Simulation summary

compound; space group; case; method; remark; result
Si (elemental silicon); -; N–N complex (N_i–N_i), charge 0, C2h symmetry, local vibrational mode: the highest of 8, shared by the defect's N and N; r2SCAN; -; Δω_harm (¹⁴N → ¹⁵N at both defect N sites) -32.5 cm-1
wurtzite GaN; P63mc; Li on Ga's site next to Sn on Ga's site, charge 0, C1 symmetry, local vibrational mode: the 2nd highest of 5, mainly a stretch of N-Li, in a phonon gap; r2SCAN; its lab check passed, but had no case like this; "harmonic isotope shift for ⁷Li → ⁶Li substitution at the defect Li site 6.6 cm-1; harmonic ¹⁴N → ¹⁵N isotope shift for an N atom 2.19 Å from the defect Li atom -6.5 cm-1"
bixbyite In2O3; Ia-3; N on O's site, charge +2, C1 symmetry, local vibrational mode: the only one, mainly a stretch of O-N; r2SCAN; its lab check passed, but had no case like this; "isotopic shift in harmonic frequency on replacing the defect's ¹⁴N with ¹⁵N -17.2 cm-1; ¹⁶O → ¹⁸O isotope shift of the harmonic frequency for an O atom 1.41 Å from the defect N atom -24.7 cm-1"
beta-trisilicon tetranitride; -; H–Ti complex (H_i–Ti_Si), charge 0, Cs symmetry, local vibrational mode: the 2nd highest of 3, a bend or wag of H across its bond to N; r2SCAN; may lie within the host's longitudinal optical band; harmonic ¹⁴N → ¹⁵N isotope shift for an N atom 1.03 Å from the defect H atom -5.1 cm-1
CuAu-type In0.5Ga0.5As; -; interstitial H (H_i), In and Ga in alternate (001) planes (the real alloy is mostly random), charge +1, Cs symmetry, local vibrational mode: the 2nd highest of 3, a bend or wag of H across its bond to As; r2SCAN; less sure, as it changed much in a smaller cell; "Δω_harm (H→D at the defect) -126.1 cm-1; ν(H)/ν(D) (harmonic, H → D at the defect) 1.374"
alpha-Al2O3; R-3c; C on Al's site next to C on Al's site, charge +2, Ci symmetry, local vibrational mode: the highest of 6, shared by the defect's C and C; r2SCAN; its lab check passed, but had no case like this; harmonic isotopic shift Δν of the doubly labelled ¹³C₂ defect relative to the ¹²C₂ defect -41.9 cm-1
α-quartz silicon(IV) oxide; -; Li–C complex (Li_i–C_Si), charge +1, C2 symmetry, local vibrational mode: the 3rd highest of 3, in a phonon gap; r2SCAN; its lab check passed, but had no case like this; harmonic isotopic shift Δν relative to ¹²C on ¹³C labeling of the defect's C atom -22.3 cm-1
4H-carborundum; P6_3mc; interstitial H (H_i), 4H polytype, charge +1, Cs symmetry, local vibrational mode: the highest of 3, mainly a stretch of C-H; r2SCAN; -; "Δω_harm (H→D at the defect) -731.0 cm-1; ν(H)/ν(D) (harmonic, H → D at the defect) 1.358; harmonic wavenumber shift on replacing ¹²C with ¹³C at a neighboring site 1.11 Å from the defect H atom -8.4 cm-1"
baddeleyite-type hafnium(IV) oxide; -; Sr–Si complex (Sr_Hf–Si_Hf), charge -2, C1 symmetry, local vibrational mode: the 3rd highest of 3; r2SCAN; "its lab check passed, but had no case like this; may lie within the host's longitudinal optical band"; ²⁸Si→³⁰Si isotope shift of the harmonic frequency for the defect's Si atom -6.5 cm-1
InGaZnO4 (indium gallium zinc oxide); P2/m; N–Li complex (N_O–Li_Zn), Ga and Zn ordered in rows, charge +3, C1 symmetry, local vibrational mode: the highest of 3 found about its light atoms; r2SCAN; "its lab check passed, but had no case like this; further local modes may be missing"; "isotopic shift in harmonic frequency on replacing the defect's ¹⁴N with ¹⁵N -21.3 cm-1; ¹⁶O → ¹⁸O isotope shift of the harmonic frequency for an O atom 1.33 Å from the defect N atom -21.3 cm-1"
monoclinic zirconium(IV) oxide; P2_1/c; N–Ge complex (N_O–Ge_Zr), charge +3, at a 3-fold site of O, C1 symmetry, local vibrational mode: the only one; r2SCAN; its lab check passed, but had no case like this; "isotopic shift in harmonic frequency on replacing the defect's ¹⁴N with ¹⁵N -18.3 cm-1; ¹⁶O → ¹⁸O isotope shift of the harmonic frequency for an O atom 1.40 Å from the defect N atom -16.8 cm-1"
2H-tungsten(IV) sulfide; -; interstitial H (H_i), 2H polytype, at the measured lattice, charge 0, Cs symmetry, local vibrational mode: the 4th highest of 4, mostly of atoms other than the defect's H, in a phonon gap; r2SCAN; its lab check passed, but had no case like this; "Δω_harm (H→D at the defect) -7.0 cm-1; ν(H)/ν(D) (harmonic, H → D at the defect) 1.030; harmonic frequency shift Δω for ³⁴S substituting for one ³²S at a distance of 1.43 Å from the defect's hydrogen -5.6 cm-1"
hexagonal lanthanum sesquioxide; P-3m1; H–H complex (H_i–H_i), charge +2, at a 4-fold site of O, C1 but nearly Cs symmetry, local vibrational mode: the 2nd highest of 6, shared by the defect's H and H; r2SCAN; -; "isotope shift of the harmonic frequency on replacing both H atoms of the defect with D -835.9 cm-1; harmonic H/D frequency ratio with both H atoms of the defect replaced by D 1.368; ¹⁶O → ¹⁸O isotope shift of the harmonic frequency for an O atom 0.99 Å from the defect H atom -8.9 cm-1"